DFT results

Crystal & Symmetry & Case & experimental value & Theory & Remark & Calculated band gap Eg [eV] \\
\hline
SnGa4Sb2Se & No. 82 & - & - & HSE06 hybrid DFT & - & 0.50 \\
Th2Mn2Co15 & R-3m & - & - & r2SCAN meta-GGA & - & 0.00 \\
SeS7 & No. 2 & - & - & HSE06 hybrid DFT & - & 2.71 \\
Au2PdNd2 & No. 12 & - & - & HSE06 hybrid DFT & 4f levels left out & 0.00 \\
AgBiBr4 & P2/m & - & - & HSE06 hybrid DFT & - & 2.42 \\
wurtzite-derived BeSiN2 & - & - & - & HSE06 hybrid DFT & - & 6.49 \\
Zn2SiSe4 & I-4 & - & - & HSE06 hybrid DFT & - & 2.77 \\
LaSiTe3 & No. 148 & - & - & HSE06 hybrid DFT & - & 1.66 \\
ZrScNaO4 & No. 26 & - & - & r2SCAN meta-GGA & - & 4.38 \\
Ge2AsS2 & No. 12 & - & - & HSE06 hybrid DFT & - & 0.00 \\
Fe7Pt & Im-3m & - & - & r2SCAN meta-GGA & - & 0.00 \\
K2CuP & Cmcm & - & - & r2SCANh & - & 1.88 \\
InBiTe & No. 62 & start: r²SCAN & - & GW (G0W0@r2SCAN) & - & 1.04 \\
chalcopyrite SnZnP2 & - & - & band gap = 1.66 eV & HSE06 hybrid DFT & - & 1.68 \\
HgAg2SiTeS3 & No. 8 & - & - & HSE06 hybrid DFT & - & 1.10 \\
Sc2SiSe & No. 63 & - & - & r2SCAN+rVV10 & - & 0.00 \\
Pb8Te & R-3m & - & - & HSE06 hybrid DFT & - & 0.00 \\
ScInB2O6 & No. 148 & - & - & HSE06 hybrid DFT & - & 5.98 \\
AgLiF4 & No. 15 & - & - & HSE06 hybrid DFT & - & 3.40 \\
SrIrO4 & C2/c & - & - & HSE06 hybrid DFT & - & 1.92 \\
SnBaS3 & No. 62 & - & - & HSE06 hybrid DFT & - & 1.78 \\
TcRb2Cl6 & No. 225 & - & - & HSE06 hybrid DFT & - & 3.13 \\
Fe9O10 & No. 2 & - & - & HSE06 hybrid DFT & - & 1.79 \\
Ga2SiTe & No. 115 & - & - & HSE06 hybrid DFT & - & 0.86 \\
GaAuSe2 & No. 122 & - & - & HSE06 hybrid DFT & - & 0.26 \\
CrMgO4 & No. 63 & - & - & HSE06 hybrid DFT & - & 3.78 \\
MgCu2SiSe4 & No. 31 & - & - & r2SCANh & - & 2.06 \\
TiSnO4 & Cmmm & - & - & HSE06 hybrid DFT & - & 3.40 \\
RhMnGe & No. 46 & - & - & r2SCAN meta-GGA & - & 0.00 \\
Mg2BiN & Imma & - & - & HSE06 with spin-orbit coupling & - & 0.00 \\
SbClOF8 & Pna21 & - & - & HSE06 hybrid DFT & - & 5.98 \\
ZnMgTeSe & No. 160 & - & - & HSE06 hybrid DFT & - & 2.54 \\